Simulation summary

RPBE run on MoO2 [Pbcn], (110) surface, slab: large finished: H adsorption energy (RPBE) = -0.45 eV
r²SCAN run on TaPaRb2O6 [P63/mmc, hexagonal] finished: formation energy per atom = -3.1 eV atom⁻¹
r²SCAN run on SnSrTe2 [Pmn21, orthorhombic], (111) surface plane finished: surface energy σ = 0.3 J/m²
r2SCANh run on Ir3RuNa4Si4 [P-42m, tetragonal] finished: formation energy per atom = -0.5 eV atom⁻¹